{"compound": "O substituting for N at the Σ3 (112)[1-10] symmetric tilt grain boundary in rock-salt TiN", "system": "lowest-energy site, one solute atom per 0.88 nm²", "method": "r2SCAN meta-GGA", "r_min(O–Ti) measured from the solute [Å]": 2.01, "r_min(O–N) measured from the solute [Å]": 2.43, "Bader charge of the O solute [e]": -1.35, "Voronoi volume VV of solute O [Å³]": 10.7}